{"compound": "Ca3Al2O6", "space_group": "I4/mmm", "method": "a search for surface states (r²SCAN)", "remark": "may differ on a face or cut of like energy", "semilocal-DFT surface bandgap [eV]": 3.17}